First-principles data

ordered Ge0.25Si0.75 (C2, no. 5), (001) biaxial strain, ε = -1.5%
functional: MACE-MPA-0 (machine-learned potential)
E_strain: 3.634 meV atom⁻¹
mean biaxial stress (tension positive): -1.761 GPa

ordered Cd0.25Zn0.75O (Pm, no. 6), uniaxially strained by +2% along [010]
functional: PBEsol
d_max from Cd to its first coordination shell: 2.209 Å
mean transverse strain ε_trans: -0.735 %

SnS2 (I-42d)
functional: GW (G₀W₀@LDA)
theoretical bandgap: 2.62 eV
observed: SnS2 (P-3m1): band gap = 2.2 eV (n-type)

PtAgCuAl (Pmmm, no. 47), uniaxially strained by -1.6% along [010]
functional: r2SCAN
cell parameter a: 3.616 Å
lattice parameter b: 3.836 Å
c: 4.153 Å
ρ: 11.34 g/cm^3
mean nearest-neighbour distance: 2.636 Å
distance from platinum to the closest atom in its first coordination shell: 2.636 Å

NaSr2SiI (P4mm, no. 99), uniaxially strained by +2% along [001], zero transverse strain
functional: PBEsol
frequency of the lowest Γ-point optical mode (negative values denote imaginary frequencies): 43.45 cm^-1

Cd6S4SeTe (P3m1, no. 156)
functional: HSEsol
theoretical bandgap: 0.52 eV

MnGa2PbO6 (P-6m2)
functional: revTPSS
net magnetic moment μ: 0.40 μ_B/atom

Fe2CoNi3B6 (Amm2, no. 38)
functional: PBEsol
cell parameter a: 2.997 Å
lattice parameter b: 8.545 Å
c: 7.261 Å
ρ: 7.350 g/cm^3
mean nearest-neighbour distance: 1.949 Å